BaHg2(AsO4)2 (No. 2) was studied in r2SCAN meta-GGA, where its magnetic moment per atom equals 0.00 μB per atom.

Cu8Bi (P-31m) (no spin) was studied in optB86b-vdW, where its enthalpy of formation equals 0.16 eV atom⁻¹.